First-principles data

Within r2SCAN+D3(BJ), 2H-CSi (hexagonal wurtzite as starting point) (remark: doubtful: it includes the strain energy of another functional's geometry) is found to have a relative total energy (Pmma phase taken as zero) of -904.6 meV atom⁻¹.